Simulation summary

crystal	space group	case	theory	remark	result
Al₃Ga₃Sb₂PAs₃	Cm	uniaxial strain ∥ [100]: +1.5%	DFT-HSE06	-	theoretical electronic band gap 1.55 eV
InGaZnO₄ (indium gallium zinc oxide)	R3m	-	BLYP	-	volume per atom 12.6 Å3/atom
Hf-Nb-Ru-Co compound Hf₃NbRu₃Co	Amm2	-	PBEsol+DMFT	-	maximum PM-phase persistent d-shell moment 0.839 Bohr magnetons; largest instantaneous d-electron local moment 1.731 Bohr magnetons; ratio of the quasiparticle effective mass to the band mass 1.784
CsRbPdSi₂ (cesium rubidium palladium silicide)	P3m1	-	DFT-r2SCAN	-	E_form -0.05 eV atom⁻¹
Pb₃MgS₃Se	R3m	-	DFT-HSE06	-	theoretical lowest direct band-gap energy E_dir 1.147 eV
Cu₄I₃Cl	P4̄3m	ε_biax = -1.5% in the (001) plane, all other strains zero	B3PW91	doubtful: differences from other cells or methods may come from unequal k-meshes, smearings or other settings	theoretical electronic band gap 2.58 eV
Ni6IrCo	P4/mmm	-	OFR2	-	magnetic moment 0.82 μB/atom
BaCaTi2O6	Pmm2	+2.4% biaxial strain in the (100) plane	evGW@r2SCAN	-	theoretical lowest direct band-gap energy E_dir 5.830 eV
Cu-Ag compound Cu₃Ag	Pmmn	-	DFT-r2SCAN	-	theoretical density 9.565 g/cc; average nearest-neighbor distance ⟨d_NN⟩ 2.554 angstrom; a 4.274 angstrom; lattice parameter b 5.261 angstrom; lattice constant c 4.610 angstrom; mean distance d_avg of the 12 nearest atoms from the Ag site 2.652 angstrom
La-Pd-Tl compound La₂Pd₂Tl	P4/mbm	-	v2-sregTM	doubtful	electronic density of states near the Fermi level (within about 0.2 eV) 0.567 states/eV per atom
Au-Cu-Sn compound Au₂CuSn	Fm3̄m	under 4 GPa	DFT-PBEsol	-	electronic density of states near the Fermi level (within about 0.2 eV) 0.261 states/eV per atom; ⟨v_F⟩ 9.577 10⁵ m/s
In₂AlPdRh₂Zr₃	Amm2	ε_biax = +2% in the (001) plane, all other strains zero	DFT-r2SCAN	-	theoretical electronic band gap 0.00 eV
C₂₄H₁₈NPS	P1̄	under 2 GPa	MS-PBEl	-	reciprocal of the direction-averaged inverse hole effective mass 3.925 m_e
GaIn₂AlP₃Sb	Pm	-	SevenNet-l3i5 (machine-learned potential)	-	volume per atom 25.6 Å3/atom
LaBiO₃ (lanthanum bismuth oxide)	C2/m	-	MACE-MPA-0 (machine-learned potential)	-	E_form -2.44 eV atom⁻¹
Al₅As₃Se₃	Pmm2	-	DFT-PBEsol	-	volume per atom 23.9 Å3/atom